According to r²SCAN with the gap of HSE06, with independent particles, monoclinic Zn₃Al₂Te₆ (space group C2, no. 5) (gap: HSE06, wavelength: 560, height: 112) has a maximum refractive index over all polarization directions at a wavelength of 560 nm of 3.06.